{"formula": "cubic purple plague", "sg": "Fm-3m", "case": "free-standing 0.59 nm diameter [100] nanowire, 9 atoms/cell, cell formula Al₆Au₃", "xc": "PBEsol + non-self-consistent spin-orbit coupling on rescaled r2SCAN geometries", "remark": "partly reconstructed from the ideal cut; run without spin, though it may be magnetic", "N(E_F) [states/(eV atom)]": 0.941}
{"formula": "orthorhombic AlCu₃", "sg": "Pmmn", "case": "free-standing 0.49 nm diameter [010] nanowire, stoichiometry Al₂Cu₆, 8 atoms per cell along the wire, b longer than a", "xc": "PBEsol on rescaled r2SCAN geometries", "remark": "run without spin, though it may be magnetic", "N(E_F) [states/(eV atom)]": 0.510}
{"formula": "cubic molybdenum", "sg": "Im-3m", "case": "free-standing 0.42 nm diameter [110] nanowire, 4 atoms per unit cell", "xc": "r2SCAN", "N(E_F) [states/(eV atom)]": 0.841}
{"formula": "cubic scandium trialuminide", "sg": "Pm-3m", "case": "randomly placed Ag atoms on Al sites, concentration 8% on the aluminum sublattice, 5.8 per 100 sites overall", "xc": "PBEsol", "N(E_F) [states/(eV atom)]": 0.33}
{"formula": "tetragonal zirconium trialuminide", "sg": "I4/mmm", "case": "free-standing 5.38 nm thick (001) film, D0₂₃ structure, symmetric Al-terminated slab of 37 layers, cut 2.14 Å above the next layer containing both Al and Zr", "xc": "PBEsol on rescaled r2SCAN geometries", "N(E_F) [states/(eV atom)]": 0.318}
{"formula": "cubic nickel monoaluminide", "sg": "Pm-3m", "case": "randomly placed Mo atoms on Ni sites, concentration 6% on the nickel sublattice, 2.8 per 100 sites overall", "xc": "PBEsol", "N(E_F) [states/(eV atom)]": 0.43}
{"formula": "tetragonal diplatinum silicide", "sg": "I4/mmm", "case": "free-standing 0.41 nm thick (112) film, 2-layer slab", "xc": "RPBE on rescaled r2SCAN geometries", "N(E_F) [states/(eV atom)]": 0.483}
{"formula": "trigonal Al₃Pd₂", "sg": "P-3m1", "case": "free-standing 0.42 nm thick (11-20) film, 2-layer slab", "xc": "PBEsol + non-self-consistent spin-orbit coupling on rescaled r2SCAN geometries", "N(E_F) [states/(eV atom)]": 0.737}
{"formula": "Cu2Al3", "sg": "P-3m1", "case": "free-standing 0.5 nm thick (0001) film, 5 atomic layers, both faces Al-terminated and cut 0.95 Å above the next Cu layer", "xc": "PBEsol on rescaled r2SCAN geometries", "N(E_F) [states/(eV atom)]": 0.460}
{"formula": "hexagonal IrAl₃", "sg": "P6₃/mmc", "case": "free-standing 0.46 nm thick (10-10) film, 4 atomic planes, top and bottom surfaces terminated by aluminum", "xc": "PBEsol + non-self-consistent spin-orbit coupling on rescaled r2SCAN geometries", "remark": "partly reconstructed from the ideal cut", "N(E_F) [states/(eV atom)]": 0.411}
{"formula": "hexagonal niobium disilicide", "sg": "P6₂22", "case": "free-standing 1.2 nm thick (10-10) film, 17-layer slab, Si-terminated on both sides, outermost Si–Si interlayer spacing 0.66 Å before relaxation", "xc": "PBEsol on rescaled r2SCAN geometries", "N(E_F) [states/(eV atom)]": 0.585}
{"formula": "TaP", "sg": "I41md", "case": "free-standing 0.57 nm thick (001) film, 4 atomic layers, unlike faces with the top one Ta-terminated, with 9 H atoms/nm² adsorbed in an ordered layer on the top face", "xc": "r2SCAN", "remark": "the relaxation wasn't fully converged; magnetic here, unlike the bulk, perhaps spuriously; functionals differ widely on its moments", "electronic density of states D(E_F) per atom of the conducting material [states/(eV atom)]": 0.349}
{"formula": "Ru₆₅Ti₃₅ as a non-crystalline solid", "case": "melt-and-quench method", "xc": "LDA on PBEsol geometries", "remark": "one sample is partly crystalline; a learned potential made the glass", "electronic density of states at the Fermi energy [states/(eV atom)]": 0.90}
{"formula": "Ta", "sg": "Im-3m", "case": "randomly placed interstitial F atoms, 12.0 per 100 lattice sites", "xc": "PBEsol", "remark": "not fully relaxed", "N(E_F) [states/(eV atom)]": 0.88}
{"formula": "orthorhombic zirconium disilicide", "sg": "Cmcm", "case": "free-standing 0.84 nm thick (110) film, 14-layer slab, Si-terminated on both sides, outermost Si–Si interlayer spacing 0.37 Å before relaxation", "xc": "PBEsol + non-self-consistent spin-orbit coupling on rescaled r2SCAN geometries", "N(E_F) [states/(eV atom)]": 0.403}
{"formula": "hexagonal vanadium disilicide", "sg": "P6₂22", "case": "free-standing 0.97 nm diameter [2-1-10] nanowire, 27 atoms/cell, cell formula V₉Si₁₈", "xc": "RPBE on rescaled r2SCAN geometries", "remark": "partly reconstructed from the ideal cut", "N(E_F) [states/(eV atom)]": 0.571}
{"formula": "IrSi", "sg": "Pnma", "case": "free-standing 1.26 nm thick (001) film, 16 atomic layers, both faces Si-terminated and cut 0.89 Å above the next Ir layer", "xc": "RPBE on rescaled r2SCAN geometries", "N(E_F) [states/(eV atom)]": 0.467}
{"formula": "cubic platinum dialuminide", "sg": "Fm-3m", "case": "free-standing 0.58 nm diameter [100] nanowire, 9 atoms/cell, cell formula Al₆Pt₃", "xc": "PBEsol on rescaled r2SCAN geometries", "N(E_F) (with broadening, E_F within the gap) [states/(eV atom)]": 0.0033}
{"formula": "trigonal Al₃Pt₂", "sg": "P-3m1", "case": "free-standing 1.04 nm thick (0001) film, atomic layers: 10, termination: Al on Pt (both surfaces), as-cut outer layer spacing: 0.97 Å", "xc": "r2SCAN", "N(E_F) [states/(eV atom)]": 0.192}
{"formula": "tetragonal Al₃Os₂", "sg": "I4/mmm", "case": "free-standing 0.75 nm diameter [100] nanowire, 10 atoms/cell, cell formula Al₆Os₄", "xc": "RPBE on rescaled r2SCAN geometries", "remark": "functionals differ widely on its moments", "N(E_F) [states/(eV atom)]": 0.881}
{"formula": "RhSi", "sg": "Pnma", "case": "randomly placed interstitial O atoms, 12.0 per 100 lattice sites", "xc": "LDA on PBEsol geometries", "remark": "a cell changed shape, which a film might not allow", "N(E_F) [states/(eV atom)]": 0.33}
{"formula": "orthorhombic palladium monosilicide", "sg": "Pnma", "case": "free-standing 0.61 nm diameter [001] nanowire, 12 atoms/cell, cell formula Pd₆Si₆", "xc": "PBEsol + non-self-consistent spin-orbit coupling on rescaled r2SCAN geometries", "N(E_F) [states/(eV atom)]": 0.580}
{"formula": "orthorhombic titanium disilicide", "sg": "Fddd", "case": "free-standing 3.1 nm thick (111) film, a < b < c, 50 atomic layers thick, both surfaces Si-terminated, cut 0.28 Å above the next Si plane", "xc": "RPBE on rescaled r2SCAN geometries", "remark": "partly reconstructed from the ideal cut", "N(E_F) [states/(eV atom)]": 0.445}
{"formula": "cubic niobium", "sg": "Im-3m", "case": "free-standing 1.54 nm diameter [110] nanowire, 48 atoms per unit cell", "xc": "r2SCAN", "remark": "magnetic here, unlike the bulk, perhaps spuriously; functionals differ widely on its moments; its moments gain little, and may vanish with more k-points", "N(E_F) [states/(eV atom)]": 1.21}